{"formula": "free-standing (001) slab of polar orthorhombic (Pca21) HfO2 with 6 cation layers", "case": "polar axis c, 1×2 cell, with 2 × (OH⁻ added on the positive face and H⁺ added on the negative face), doped with 1 Ta for Hf and 1 N for O per 52 Å² cell, dopants in the middle layers", "xc": "LDA on r²SCAN+rVV10 geometries", "remark": "not checked against measurements", "solution energy (taking up monoclinic TaON and giving off monoclinic HfO2) [eV per Ta]": 0.558}
{"formula": "aluminium nitride", "case": "point defect As_{N}, charge +3, spin 1/2, about C1 symmetry, nucleus: As with 1 N at 1.97 Å and 4 Al at 2.28 to 2.53 Å, part of the defect and with the most spin", "xc": "HSE", "remark": "the isotropic part lacks core polarization; in a test radical the isotropic part was over 25% off the all-electron value", "principal ⁷⁵As hyperfine value (smallest in size) [MHz]": -268, "principal ⁷⁵As hyperfine value (middle in size) [MHz]": -279, "principal ⁷⁵As hyperfine value (largest in size) [MHz]": 364}
{"formula": "bare Si(100), with buckled dimers (p(2×2))", "case": "C atom (in C6H15O3Si; bonded to 3 H and C; one of 3 alike) of reacted Si(OEt)4 (split into C6H15O3Si (on Si) and C2H5O (on Si)), coverage 0.85 per nm²", "xc": "r²SCAN on r²SCAN+rVV10 geometries", "remark": "other products may be lower", "Bader charge of C (ground state) [e]": -0.03, "Bader charge of C (with the core hole, counting its charge) [e]": -1.16, "adsorbate's gain of Bader electrons with the core hole (which overstates the charge transfer)": 0.13, "range of the initial-state C 1s shifts over the like atoms (highest less lowest) [eV]": 0.24}
{"formula": "decomposition of surface-bound CHICO to surface-bound CICO and hydrogen adatom on Ru(0001)", "xc": "harmonic transition-state theory on RPBE//rev-vdW-DF2", "remark": "probably too high; only an estimate, as no saddle converged; further bonds break past the saddle", "log10 of the forward rate constant in s⁻¹ (200 °C)": -13.9, "log10 of the forward rate constant in s⁻¹ (300 °C)": -8.9, "log10 of the forward rate constant in s⁻¹ (400 °C)": -5.3, "log10 of the reaction probability per collision from the gas (300 °C)": -11.8}
{"formula": "interstitial O in amorphous In-Ga-Zn oxide (In:Ga:Zn = 1:1:2)", "case": "at a site where it rests at charge 0 as a peroxide ion, with O bonded to Zn at 1.98 Å, In at 2.30 Å, In at 2.33 Å, and O bonded to Zn at 2.05 Å, Zn at 2.30 Å", "xc": "DD-PBE0", "remark": "a learned potential made the glass; not checked against measurements, and a related check on crystals missed; a single hole may be bound too weakly; one site in one model", "transition level below conduction band (0/-1) [eV]": 1.42, "transition level below conduction band (-1/-2) [eV]": 2.08, "transition level above valence band (0/-1) [eV]": 1.99, "transition level above valence band (-1/-2) [eV]": 1.33}
{"formula": "reaction of NH2OH, via its O atom, with the SiO2 cluster model SiF3-OSi(OH)3 that breaks the Si–O bond in aqueous solution", "case": "3 further explicit waters, etchant at 1 mol/L, associative path", "xc": "LC-ωPBE-D3(BJ)/SMD//B3LYP-D4", "remark": "this method missed its lab check; a lower path may exist", "Gibbs energy barrier at 25 °C (largest rise from the reactants or any minimum reached first) [kJ/mol]": 42.2, "log10 of the Eyring rate per bond in s⁻¹ (25 °C, 1 mol/L of etchant)": 5.4}
{"formula": "monoclinic hafnium(IV) oxide", "sg": "P2_1/c", "case": "point defect Ti_{Hf}, charge +1, spin 1/2, about C1 symmetry", "xc": "DD-PBE0 on HSE06 geometries", "net spin on all the Hf atoms [electrons]": -0.03, "net spin on all the O atoms [electrons]": 1.06, "net spin on all the Ti atoms [electrons]": -0.03}
{"formula": "uncovered (111) face of rhodium", "case": "N atom (in C2H6NSi; bonded to 2 C and Si) of reacted SiH3(NMe2) (split into C2H6NSi (on Rh) and 3 × H (on Rh)), coverage 1.01 per nm²", "xc": "PBEsol ΔSCF on r²SCAN+rVV10 geometries", "remark": "its lab check passed, but had no case like this; other products may be lower", "core-level N 1s binding energy (from the Fermi level, calibrated to one measured line) [eV]": 398.45}
{"formula": "amorphous InGaZnO4", "case": "In atom (with a share of the trapped electrons; neighbours O at 2.08, 2.10 and 2.36 Å; nearest metal Zn at 2.93 Å; 3.27 Å from the defect) at an O vacancy holding one H (charge -1; as H on metal; the missing O was bonded to 2 In, 1 Ga and 1 Zn; nearest metals Zn at 1.6 Å, Ga at 2.2 Å, In at 2.4 Å, Ga at 3.1 Å and In at 3.3 Å)", "xc": "HSE06 ΔSCF on r²SCAN geometries", "remark": "not checked against measurements; a learned potential made the glass; metals trap two of the electrons, and in HSE06 such forms are almost never as stable as charge +1; without the cell's charged background, about 0.2 eV higher per unit of positive charge", "core-level In 3d binding-energy shift (relative to its element's mean in the defect-free film) [eV]": -0.25}
{"formula": "P21/c HfO2 with 6.25% of the cations replaced by Y and 6.25% by Ta", "case": "clamped to the polar phase's (001) plane at 0% biaxial strain, in its own lowest orientation, one quasi-random Hf28Y2Ta2O64 cell", "xc": "r²SCAN+rVV10", "effective coordination number of O": 3.4, "mean bond length of O [Å]": 2.124}
{"formula": "(111)-oriented polar orthorhombic Hf0.5Zr0.5O2 (space group Pca2_1) between short-circuited (0001)-oriented ruthenium electrodes", "case": "6 cation planes thick, ordered alloy, hcp Ru strained to fit the film, abrupt single-domain model, polarization counted from cubic fluorite, with 1 O removed for each outermost cation at its top interface, polarized away from the top interface, at the interface that the polarization points away from", "xc": "r²SCAN+rVV10", "remark": "not checked against measurements", "areal density of contacts from the film's Zr to the electrode's Ru [per nm²]": 19.9, "shortest length of contacts from the film's Zr to the electrode's Ru [Å]": 2.63, "mean length of contacts from the film's Zr to the electrode's Ru [Å]": 3.16}
{"formula": "4H-SiC", "sg": "P63mc", "case": "N on C's site next to a vacancy of Si, 4H polytype, charge 0, spin 3/2, on the hexagonal site of C and the quasi-cubic site of Si, about Cs symmetry, nucleus: C with 4 Si at 1.88 to 1.90 Å, 2.92 Å from the atom with the most spin, mean of 3 alike", "xc": "r²SCAN on HSE06 geometries", "remark": "a state with opposed spins is lower; not HSE06's ground state", "net spin on the atom (in its Voronoi cell) [electrons]": 0.047}
{"formula": "HfOsP", "sg": "P-62m", "case": "r2SCAN structure", "xc": "r²SCAN", "mean Fermi velocity [×10⁵ m/s]": 3.39}
{"formula": "monoclinic ZrO2", "sg": "P21/c", "case": "interstitial H, charge 0, spin 1/2, about C1 symmetry, nucleus: Zr with 7 O at 2.13 to 2.26 Å and 1 H at 2.36 Å, with the most spin", "xc": "DD-PBE0 on HSE06 geometries", "remark": "hardly checked against measurements for such a metal; this charge is never the stable one; the orbital term is left out, and may be large; the isotropic part lacks core polarization", "axial ⁹¹Zr hyperfine coupling b (A∥ = a + 2b) [MHz]": -10.9}
{"formula": "amorphous In-Ga-Zn oxide (In:Ga:Zn = 5:1:3)", "case": "O atom (bonded to 3 In and 1 Zn; 3.17 Å from the defect) at an O vacancy holding two H (charge +2; as one H on metal and a hydroxyl; the missing O was bonded to 3 In and 1 Zn; nearest metals In at 2.1 Å, In at 2.1 Å, In at 2.6 Å, Zn at 2.7 Å and In at 3.6 Å)", "xc": "LAK on r²SCAN geometries", "remark": "such values missed their lab check; a learned potential made the glass; includes a lasting rearrangement of the glass", "quadrupole coupling C_Q of ¹⁷O [MHz]": 2.57}
{"formula": "beta-Ga2O3", "sg": "C2/m", "case": "interstitial N, net spin 1 μB at charge 0 and 0 μB at charge -1, in a metastable form at charge 0", "xc": "HISS", "remark": "such values missed their lab check", "vertical emission energy if radiative (electron capture at charge 0) [eV]": 0.29, "vertical photoionization energy (electron release from charge -1) [eV]": 3.80}
{"formula": "the Cu adatom on Al/Cu-terminated C2/m CuAl(20-1)", "case": "ideal cut, cell with β = 125°", "xc": "GGA-PBEsol", "remark": "the same calculation in r2SCAN missed its lab check on pure metals' adatoms; a lower form of the defect may exist; another, rearranged cut of this plane is lower; this ideal face wouldn't be stable in equilibrium", "migration barrier (along [0-10]) [eV]": 1.08, "activation energy of diffusion, formation plus migration (along [0-10], stoichiometric crystal at 300 °C) [eV]": 1.31}
{"formula": "Mo2N(001) slab (β phase, Mo/N termination) with Mo(NH2)(HF)F adsorbed", "xc": "r²SCAN+rVV10//rev-vdW-DF2", "remark": "the same calculation in rev-vdW-DF2 missed its lab check", "formation energy (against Mo(s), HF(g), NH3(g) and H2(g)) [eV]": -2.48}
{"formula": "a free-standing (110) film of 8 cation layers cut from zinc blende (F-43m) GaN", "case": "indexed on a 4.5 × 4.5 × 4.5 Å cell, bare", "xc": "r²SCAN+rVV10", "remark": "not checked against measurements", "mean cation Bader charge in cation layer 1 (counted from the surface, mean of both faces) [e]": 1.52, "mean cation Bader charge in cation layer 2 (counted from the surface, mean of both faces) [e]": 1.60, "mean cation Bader charge in cation layer 3 (counted from the surface, mean of both faces) [e]": 1.60, "mean cation Bader charge in cation layer 4 (counted from the surface, mean of both faces) [e]": 1.61}
{"formula": "gas-phase electron-impact dissociative ionization ZnCl(NSi2H6) + e⁻ → Cl⁺ + Zn(NSi2H6) + 2e⁻", "xc": "B2GP-PLYP-D3(BJ)//ωB97X-D3(BJ)", "remark": "not checked against measurements", "thermochemical threshold energy at 0 K [eV]": 17.34}
{"formula": "amorphous Al2O3 with 7.2 OH per nm²", "case": "reaction O-H* + Ta(NMe2)5 → O-Ta(NMe2)4* + HNMe2 (Ta(NMe2)5 = pentakis(dimethylamido)tantalum), 1.11 nm² cell, gas at 10 Pa", "xc": "transition-state theory on r²SCAN+rVV10", "remark": "this method missed its lab check on sticking probabilities; crowded by its periodic images; includes a rearrangement of the surface; one patch of a glass that a learned potential made; other bonds change too; the slab has a lower form", "log10 of the net rate per site in s⁻¹, ignoring competing reactions (150 °C)": 4.1, "log10 of the net rate per site in s⁻¹, ignoring competing reactions (250 °C)": 4.1, "log10 of the net rate per site in s⁻¹, ignoring competing reactions (350 °C)": 4.0, "log10 of the net rate per site in s⁻¹, ignoring competing reactions (450 °C)": 4.0}
{"formula": "CH2NH2 on Si-terminated hexagonal MoSi2(10-11)", "xc": "rev-vdW-DF2", "remark": "the surface itself rearranges", "shortest bond from adsorbate C to surface Si [Å]": 1.92, "shortest bond from adsorbate N to surface Mo [Å]": 2.33, "C-H bond length within the adsorbate [Å]": 1.10, "C-N bond length within the adsorbate [Å]": 1.48, "N-H bond length within the adsorbate [Å]": 1.03}
{"formula": "germanium", "case": "N_{Ge}–O_{i} pair, in its lowest form at each charge", "xc": "DD-r²SCAN", "relaxation volume (charge 0) [Å³]": -5.4, "slope of the formation energy with tensile biaxial strain in the (001) plane (charge 0, minimum over orientations) [meV/%]": 25, "slope of the formation energy with tensile biaxial strain in the (001) plane (charge 0, maximum over orientations) [meV/%]": 48, "slope of the formation energy with tensile strain under uniaxial stress along [110] (charge 0, minimum over orientations) [meV/%]": -80, "slope of the formation energy with tensile strain under uniaxial stress along [110] (charge 0, maximum over orientations) [meV/%]": 104}
{"formula": "AlSb", "sg": "F-43m", "case": "Te on Sb's site, charge +1", "xc": "HSE", "on-site force constant of Te (in any direction) [eV/Å²]": 6.7}
{"formula": "cobalt disilicide", "sg": "Fm-3m", "case": "point defect Ge_{Co}", "xc": "r²SCAN", "Bader charge of Ge [e]": -0.90, "magnetic moment of Ge [μB]": 0.0, "relaxation volume [Å³]": 10.4, "shortest Ge-Si distance [Å]": 2.50}
{"formula": "SiH(CH3)2 adsorbed on the Pt (111) facet", "xc": "rev-vdW-DF2", "remark": "this method missed its lab check; some starts fell apart, so it may be short-lived", "formation energy (against CH4(g), SiH4(g) and H2(g)) [eV]": -1.03}
{"formula": "H3PO4-induced splitting of Si(GeH3)(OH)2-GeH3 (SiGe model cluster) at its Si–Ge bond under aqueous conditions", "case": "3 further explicit waters, etchant at 1 mol/L, associative path", "xc": "ωB97M-V/C-PCM//B3LYP-D4", "remark": "this method missed its lab check; ωB97M-V's barriers for Ge and SiGe are far above those from measured etch rates", "Gibbs energy barrier at 25 °C (largest rise from the reactants or any minimum reached first) [kJ/mol]": 76.4, "log10 of the Eyring rate per bond in s⁻¹ (25 °C, 1 mol/L of etchant)": -0.6}
{"formula": "P2 adsorbed on θ-CuAl2(001) with Al termination", "xc": "rev-vdW-DF2", "remark": "the surface itself rearranges; some starts fell apart, so it may be short-lived", "shortest bond from adsorbate P to surface Al [Å]": 2.32, "P-P bond length within the adsorbate [Å]": 2.24}
{"formula": "gas-phase reaction Al(SiH3)Cl2 → Al(SiH3)Cl + Cl", "xc": "a collision-limit estimate on CCSD(T)//PBE0-D3(BJ)", "remark": "not checked against measurements", "log10 of an upper bound on the high-pressure rate constant in s⁻¹ (200 °C)": -35.7, "log10 of an upper bound on the high-pressure rate constant in s⁻¹ (300 °C)": -26.4, "log10 of an upper bound on the high-pressure rate constant in s⁻¹ (400 °C)": -19.9}
{"formula": "amorphous SiO2 presenting 1.4 free OH per nm²", "case": "ligand transfer O* + CCl4 → O-CCl3* + Cl*, which hands Cl to a top Si atom (originally bonded to 4 O), 1.45 nm² cell", "xc": "r²SCAN+rVV10", "remark": "one patch of a glass that a learned potential made; the site is in a strained three-membered ring; the surface is metastable, as it has a lower form", "length of the new Cl-Si bond in the product [Å]": 2.07, "length of the new C-O bond in the product [Å]": 1.35}
{"formula": "(110) surface of molybdenum with a 2×1 superstructure of oxygen in threefold hollows at half-monolayer coverage", "case": "surface Mo atom (bonded to O and 10 Mo, and to O of the adsorbate; 1.1 Å below the adsorbate-free surface's top heavy atom) beside intact adsorbed CF3COOH, coverage 0.89 per nm²", "xc": "r²SCAN ΔSCF on r²SCAN+rVV10 geometries", "remark": "its lab check passed, but had no case like this; at best metastable, as a reacted form is lower", "core-level Mo 3d5/2 binding energy (from the Fermi level, calibrated to one measured line) [eV]": 228.23, "core-level Mo 3d5/2 binding-energy shift (relative to the substrate's own line) [eV]": 0.34, "initial-state part of the Mo 3d5/2 shift (relative to the substrate's own line) [eV]": 0.48, "final-state (screening) part of the Mo 3d5/2 shift (relative to the substrate's own line) [eV]": -0.14}
{"formula": "polar orthorhombic (Pca21) HfO2 with Ca on 9.38% of the cation sites and compensating vacancies on 4.69% of the O sites", "case": "stress-free, one quasi-random Hf29Ca3O61 cell, single domain, axis 1 the long one and 3 along the polarization as counted from fluorite", "xc": "HSE", "remark": "not checked against measurements; the polar phase is strongly distorted; a more distorted form of the stress-free polar phase is lower", "piezoelectric constant e33 [C/m²]": -0.32, "piezoelectric constant e31 [C/m²]": 0.23, "piezoelectric constant e32 [C/m²]": -1.53, "piezoelectric constant e15 [C/m²]": 0.23, "piezoelectric constant e24 [C/m²]": 0.45}